{"formula": "TiN(111), with a full layer of O in the places of the next N, after adsorbing 19.4 Cl per nm²", "case": "0.93 nm² cell", "xc": "rev-vdW-DF2//r2SCAN+rVV10", "remark": "a rebuilt layer, which a real surface needn't reach", "work function [eV]": 6.47, "change in work function from the unmodified surface [eV]": 0.66}
{"formula": "Al(C2H5)Cl2/RhAl(110) with mixed Al/Rh termination", "xc": "RPBE//rev-vdW-DF2", "remark": "the same calculation in rev-vdW-DF2 missed its lab check on binding energies", "harmonic free energy of adsorption at 10 Pa (200 °C) [eV]": 0.57, "harmonic free energy of adsorption at 10 Pa (300 °C) [eV]": 0.84, "harmonic free energy of adsorption at 10 Pa (400 °C) [eV]": 1.10}
{"formula": "P42/nmc tetragonal ZrO2:(La,H), La on 6.25% of cation sites, H on 3.12% of anion sites", "case": "stress-free, one quasi-random Zr30La2O62H2 cell", "xc": "r2SCAN+rVV10", "density [g/cm³]": 6.077, "effective polar phonon frequency [cm-1]": 207}
{"formula": "AuCu3-type YSn3", "sg": "Pm-3m", "xc": "r2SCAN + SOC", "remark": "not checked against measurements", "squared Drude plasma energy [eV²]": 53.3}